With r2SCAN ΔSCF on r2SCAN+rVV10 geometries, we obtain for a surface O atom (bonded to H and 2 La, and to Zn of the adsorbate; level with the adsorbate-free surface's top heavy atom; one of 3 alike) beside the adsorbed product of the step O-H* + ZnEt2 → O-ZnEt* + C2H6 on hydroxylated hexagonal La2O3(0001) with a surface OH concentration of 10.0 × 10¹⁴ cm⁻² (coverage 0.83 per nm²) (remark: its lab check passed, but had no case like this; one of several forms of this termination; the surface is metastable, as it has a lower form; the substrate's O line converged slowly; the product may have lower forms) an initial-state contribution to the O 1s core-level shift relative to the substrate peak of 1.49 eV.
With DD-r2SCAN, we obtain for silicon-site boron neighboring hafnium-site titanium (BSi–TiHf) in hafnium orthosilicate (space group I41/amd, tetragonal) (in its lowest form at each charge) (remark: not checked against measurements) a relaxation volume ΔV_rel of the -1 charge state, Fermi energy at the valence band edge of -11.4 Å³, a relaxation volume for q = -1, EF at the CBM of -15.3 Å³, a linear strain dependence of the formation energy under in-plane biaxial tension on (001), defect charge -1, Fermi level pinned at the valence band edge of 247 meV/%, a minimum ∂E_form/∂ε over orientations, uniaxial tension along [100] with lateral relaxation, charge state -1, Fermi level at Ev of 112 meV/% and a formation energy change per unit tensile strain under [100] uniaxial stress, highest value over orientations, q = -1, EF at the valence band maximum of 122 meV/%.
Calculations on Ba on Hf's site next to W on Hf's site in monoclinic HfO2 (space group P21/c) (charge 0, atom: O with 1 W at 1.84 Å, 1 Hf at 2.23 Å and 1 Ba at 2.59 Å, 1.8 Å from the defect) with r2SCAN ΔSCF (remark: such values missed their lab check) yield an O 1s binding energy shift with respect to the corresponding site in the pristine bulk of 0.45 eV, an O 1s BE shift referenced to the mean over O sites in the pristine host of 0.20 eV, an initial-state O 1s binding-energy shift with respect to the corresponding site in the pristine crystal of 0.96 eV and a final-state term of the O 1s CLS (referenced to the equivalent site in the defect-free bulk) of -0.51 eV.
Calculations on perovskite BaTiO3 with 2 substitutional Er_Ti and 1 V_O in 8 formula units (lowest arrangement found, stress-free, space group P1, pseudocubic axes a ≤ b ≤ c) with LDA (remark: the same calculation in r2SCAN+rVV10 missed its lab check) yield a soft-mode frequency ωs in the a direction of 166 cm-1, an ω_soft (E ∥ b) of 165 cm-1, a soft-mode frequency ωs in the c direction of 162 cm-1, a fraction of the a-axis ionic permittivity due to the soft mode of 0.22, a fraction of the b-axis ionic permittivity due to the soft mode of 0.20 and a relative contribution of the soft mode to the lattice dielectric constant along c of 0.15.
With HSE, we obtain for interstitial Rh in α-Al2O3 (space group R-3c) (charge 0, spin 1/2, about C1 symmetry, nucleus: O with 3 Al at 1.82 to 1.93 Å and 1 Rh at 2.03 Å, 2.03 Å from the atom with the most spin) a ¹⁷O principal hyperfine coupling constant (smallest in magnitude) of -20.8 MHz, a ¹⁷O A-tensor eigenvalue of intermediate magnitude of -21.7 MHz, an oxygen-17 hyperfine interaction tensor eigenvalue farthest from zero of -50.7 MHz and a core spin-polarisation contribution to A_iso(¹⁷O) of 6.78 MHz.
Calculations on Sb-on-Al substitution in the Sb core of the 30° partial dislocation (Shockley type) in aluminum antimonide (space group F-43m, cubic) (Burgers vector 1/6⟨112⟩, line along ⟨110⟩, glide plane (111), core structure: glide set, with its core atoms paired along the line, one defect per 17.5 Å of line) with r²SCAN yield a dNN(Sb), bulk, q = +1 of 2.91 Å, a Löwdin charge of Sb in the bulk, charge state +1 of 0.20 e and a m_Hirshfeld(Sb) in the bulk, q = +1 of 0.05 μ_B.
Calculations on the Σ3 (111)[1-10] symmetric tilt grain boundary in L12 Al3Sc (pulled along its normal at 0 K with the lateral lattice held, 40-site bicrystal 5.8 Å across at its narrowest with boundaries 12 Å apart) with GGA-PBEsol (remark: not checked against measurements; too small to tell from the scatter between runs) yield a change of theoretical tensile strength versus perfect crystal, same pulling direction, smallest cell of -8.8 %.
Calculations on the Ti-O cleavage reaction in the wet etch of Ti silicate by aqueous HF2⁻ (model cluster TiF3-OSi(OH)3) (3 further explicit waters, etchant at 1 mol/L, a path on which the metal first binds the new group) with ωB97M-V/SMD//B3LYP-D4 (remark: this method missed its lab check; includes the metal's uptake of water; the metal may hold too few waters; forms with a further bridge, which can be much lower, were left out) yield a ΔE_elec of the reactant complex vs. separated reactants of -135.6 kJ mol⁻¹, a TS1 electronic energy relative to infinitely separated reactants (Ti-F bond forming, H transferring) of -102.0 kJ mol⁻¹, an electronic energy ΔE of intermediate 1 (bond unbroken, new ligand other than H₂O on the metal centre) with respect to the free reactants of -148.1 kJ mol⁻¹, an electronic energy at the second saddle point (forming Ti···F bond) with the separated reactants taken as zero of -119.5 kJ mol⁻¹, a ΔE_elec (separated reactants → Int2, bond intact, new metal-bound group other than H2O) of -153.9 kJ mol⁻¹ and an electronic energy change from the separated reactants to transition state 3 (hydrogen transfer) of -156.8 kJ mol⁻¹.
With harmonic transition-state theory on RPBE//rev-vdW-DF2, we obtain for the reaction SiCl4* → SiCl3* + Cl* on Si-terminated IrSi(011) (axes b < a < c) precovered with 5.1 F per nm² (1.57 nm² cell) (remark: the barrier may be too high, as the path starts above the reactants' lowest state; the surface itself rearranges; the layer rearranges into a higher form than its reference, and a lower one may exist; may be too fast, as any rise to the separated fragments isn't counted) a log10 of the reactive sticking coefficient at 300 °C, neglecting site blocking by the layer of -30.8.
With r2SCAN+rVV10, we obtain for the tetragonal (P42/nmc) phase of Hf0.5Zr0.5O2 doped with Sr on 6.25% of cation sites, with 3.12% of the O sites vacant for charge compensation (clamped to the polar phase's (111) plane at +2% biaxial strain, in its own lowest orientation, one quasi-random Hf15Zr15Sr2O62 cell) (remark: the tetragonal cell is distorted, and is tetragonal only on average) an average in-plane stress (positive = tensile, negative = compressive) of 4.1 GPa.
Calculations on aluminum-site magnesium neighboring aluminum-site scandium (MgAl–ScAl) in aluminum nitride (charge 0, spin 1/2, about Cs symmetry, nucleus: N with 2 Al at 1.84 Å, 1 Mg at 1.99 Å and 1 Sc at 2.05 Å, 3.22 Å from the atom with the most spin) with r2SCAN on HSE06 geometries yield a ¹⁴N nuclear quadrupole coupling constant of -0.60 MHz and a spin-up minus spin-down electron count in the atom's Voronoi cell of 0.092 electrons.
With r²SCAN, we obtain for gallium-site silver (AgGa) in gallium(III) phosphide (net spin 1 μB at charge -1 and 0 μB at charge -2) a mass-weighted structural difference ΔQ = (Σ mi ΔR_i²)^½ between charge states -1 and -2 of 1.59 amu^½ Å and a max. atomic displacement, -1/-2 of 0.06 Å.